compound  symmetry  system  theory  remark  formation energy [eV]
ZrFe₆Ge₆  P6/mmm, no. 191  neutral missing Ge atom (site 2 of 3), 39-site supercell, all Δμ = 0 relative to the elemental phases  r2SCAN  not the ground state; doubtful: it includes the strain energy of another functional's geometry  1.35
SrMg₂Ir₄Si₄  I4̄2m, no. 121  neutral missing Mg atom, 33-site supercell, all Δμ = 0 relative to the elemental phases  mBEEF  doubtful: it includes the strain energy of another functional's geometry  2.10
Sn₂Ge₂STe₃  Pm, no. 6  neutral antisite S on the Te sublattice (next to 2 Ge and 1 Sn), 32-site supercell, all Δμ = 0 relative to the elemental phases  HSE06  doubtful: it includes the strain energy of another functional's geometry  -0.17
Fr₂RbBiF₆  Fm3̄m, no. 225  neutral antisite Fr on the Rb sublattice, 40-site supercell, all Δμ = 0 relative to the elemental phases  HSE06  doubtful: it includes the strain energy of another functional's geometry  0.98
Ru₃PtPd₂Si₃  Pm, no. 6  neutral missing Ru atom (next to 3 Pd, 2 Pt, 3 Ru and 5 Si), 36-site supercell, all Δμ = 0 relative to the elemental phases  r2SCAN  -  0.51
PdSe₆Cl₂  P2₁/c, no. 14  neutral missing Se atom (site 3 of 3), 36-site supercell, all Δμ = 0 relative to the elemental phases  PBEsol  doubtful: it includes the strain energy of another functional's geometry  0.52
Sc₂VPt₉  P4/mmm, no. 123  neutral missing Pt atom (site 2 of 4), 24-site supercell, all Δμ = 0 relative to the elemental phases  PET-OMat-S (machine-learned potential)  -  1.79
Ti2InS  R3m  neutral In vacancy, 28-atom cell, from the pure elements  r2SCAN  -  2.38
AgCuF6  P312  neutral O interstitial, 24-atom cell, from the pure elements  r2SCAN  doubtful  2.30
AuBi2Sb  R-3m  neutral Bi vacancy, 28-atom cell, from the pure elements  MACE-MPA-0 (machine-learned potential)  -  1.13
Mg₄CdZnSe₆  P2/m, no. 10  neutral missing Se atom (site 2 of 4), 48-site supercell, all Δμ = 0 relative to the elemental phases  PET-OMAD-S+D3(BJ) (machine-learned potential)  -  2.67
NaGeBiTe₃  P3m1, no. 156  neutral interstitial Bi, 24-site supercell, all Δμ = 0 relative to the elemental phases  r2SCAN  -  3.11
Hf2Zr5C3N4  Cm  neutral Zr vacancy (site 2 of 5), 42-atom cell, from the pure elements  PET-OMat-S (machine-learned potential)  -  5.58
CaAuAl  Pnma, no. 62  neutral antisite Au on the Ca sublattice, 24-site supercell, all Δμ = 0 relative to the elemental phases  r2SCAN  -  1.50
Hf₂Mo₃Cr  R3̄m, no. 166  neutral antisite Mo on the Cr sublattice, 24-site supercell, all Δμ = 0 relative to the elemental phases  PBEsol  -  -0.13
Ag₉ZnIn₂  P4/mmm, no. 123  neutral antisite In on the Ag sublattice (site 3 of 4), 24-site supercell, all Δμ = 0 relative to the elemental phases  PET-OMat-S (machine-learned potential)  -  0.40
HfTi₄NbN₆  P4mm, no. 99  neutral antisite Nb on the Ti sublattice (site 1 of 4), 48-site supercell, all Δμ = 0 relative to the elemental phases  r²SCAN+SOC  doubtful: it includes the strain energy of another functional's geometry  1.41
Mo₃S₃Br  R3̄, no. 148  neutral missing Br atom, 28-site supercell, all Δμ = 0 relative to the elemental phases  r²SCAN+SOC  doubtful: it includes the strain energy of another functional's geometry  3.20
BaCuBiTe₃  P1̄, no. 2  neutral missing Bi atom, 36-site supercell, all Δμ = 0 relative to the elemental phases  PBEsol  -  1.92
Ag₆Cu₅Al  Amm2, no. 38  neutral missing Cu atom (next to 4 Ag, 2 Al and 6 Cu), 36-site supercell, all Δμ = 0 relative to the elemental phases  PET-MAD-S 1.6 (machine-learned potential)  -  0.78
RhPd₃  Pm3̄m, no. 221  neutral missing Rh atom, 32-atom simulation cell, Rh-rich chemical potentials  r2SCAN  -  0.97
BaRh2Zn2  I4/mmm  neutral Rh vacancy, 25-atom cell, from the pure elements  r2SCAN  -  0.55
Ca2Pd3Ga  R-3m  neutral Pd vacancy, 24-atom cell, from the pure elements  r2SCAN  -  2.06
Hf₃Rh₂NiInAl₂  Cm, no. 8  neutral missing Rh atom, 27-site supercell, all Δμ = 0 relative to the elemental phases  HSE06  doubtful: it includes the strain energy of another functional's geometry  3.51
Ta5NbW3Ru3  Pm  neutral W vacancy (site 3 of 3), 24-atom cell, from the pure elements  vdW-DF3-opt1  doubtful: it includes the strain energy of another functional's geometry  2.62
La₂Au₄Al₃Si  P4̄m2, no. 115  neutral missing Au atom (site 1 of 3), 30-site supercell, all Δμ = 0 relative to the elemental phases  PBEsol  -  1.95
Pt₃CuAl₆  P3m1, no. 156  neutral B in an interstitial position, 40-site supercell, all Δμ = 0 relative to the elemental phases  PET-OMat-S (machine-learned potential)  -  2.42
BaPtBiO₆  P312, no. 149  neutral interstitial Pt, 27-site supercell, all Δμ = 0 relative to the elemental phases  r2SCAN  -  -1.59
Na₂Pd₃O₄  Immm, no. 71  neutral missing O atom, 36-site supercell, all Δμ = 0 relative to the elemental phases  LDA  doubtful: it includes the strain energy of another functional's geometry  3.59
Ti₅Te₈  C2/m, no. 12  neutral interstitial Ti, 26-atom simulation cell, Te-rich chemical potentials  r²SCAN+SOC  doubtful: it includes the strain energy of another functional's geometry  1.73
SrY2Sn9  P4/mmm  neutral Sn vacancy (site 3 of 4), 24-atom cell, from the pure elements  PBEsol  doubtful  0.96
Y2Cu2P3  P-1  neutral P vacancy (4-fold site), 28-atom cell, from the pure elements  AM05  doubtful: it includes the strain energy of another functional's geometry  3.28